DFT results

4H polytype of SiC containing 10^18.6 Al dopant atoms/cm³ after growth at 1800 °C with anion share 0.8 / HSE06 defect energies with PBEsol corrections in mass action / log₁₀(p/cm⁻³): 17.49 / log10(compensating charge concentration [cm^-3]): 13.61 / log10 dopant solubility [cm^-3]: 19.77 / chemical-potential supersaturation: -0.897 eV
ZnTe, doped with 10^19.42 cm⁻³ Li and 10^20.7 cm⁻³ S, grown at 770 °C with anion share 0.96 / VASP (PBEsol with hybrid band edges) / log₁₀(p/cm⁻³): 18.48 / E_A − E_V: 0.0447 eV / log10(compensating charge concentration [cm^-3]): 19 / chemical-potential supersaturation: 0.0530 eV
Ge with 10% Si, doped with 10^16.9 cm⁻³ Zn, grown at 650 °C / our DFT code (r2SCAN) / log₁₀(p/cm⁻³): 17.77 / E_A − E_V: 0.0285 eV / log10 dopant solubility [cm^-3]: 18.91 / chemical-potential supersaturation: -0.416 eV
InAs–GaAs alloy (47% GaAs) doped with Zn to 10^18.5 cm⁻³, grown at 850 °C, anion share 0.6 and a hydrogen partial pressure of 10^−1 bar, with a post-growth anneal at 400 °C / HSE (33% exact exchange) defect energies with PBEsol corrections in mass action / log₁₀(p/cm⁻³): 18.50